DFT results

- RuO4 on amorphous SiO2 bearing 4.1 nm⁻² F, coverage 0.69 per nm², intact: ωB97M-V//r2SCAN+rVV10 (remark: not checked against measurements; one small patch, and a learned potential made the glass; the surface is metastable, as it has a lower form) adsorption energy (negative if bound) -0.50 eV